Computed values

Zn2PtNi (No. 123), neutral Ni vacancy by r2SCAN => change in net spin moment caused by a single vacancy 0.00 μB